BaO6PbTi2 (space group I4mm) by r2SCAN => E_form -2.97 eV/atom
Ca7CdGe16O40 (space group P1) by HSE06 => E_form -2.07 eV/atom
Ru4Sn6Y (space group I-42m) by r2SCAN => E_form -0.33 eV/atom
PbZr4S8 (space group R-3m) by r2SCAN => E_form -1.63 eV/atom
Ca7Mg24O32Pb (space group Fmmm) by r2SCAN0 => E_form -2.86 eV/atom
AgPrSb2 (space group P4/nmm) by r2SCAN+rVV10 => E_form -0.80 eV/atom
InN3Sc4 (space group P63/mmc) by r2SCAN+rVV10 => E_form -1.84 eV/atom
Ag6AuSn (space group Pmm2) by r2SCAN+rVV10 => E_form -0.02 eV/atom
Ga2MgN4Si (space group I-42m) by PBEsol => E_form -0.90 eV/atom
Ru2Si (space group Pnma) by r2SCAN => E_form -0.40 eV/atom
Hf3Mg5 (space group P-6m2) by r2SCAN => E_form 0.02 eV/atom
Ag5Hg4P8Cl5 (space group C2/m) by r2SCAN+rVV10 => E_form -0.38 eV/atom